{"compound": "ordered Hf0.5Zr0.5S2", "space_group": "P21/m, #11", "method": "DFT-HSE06", "theoretical VBM–CBM gap [eV]": 1.7}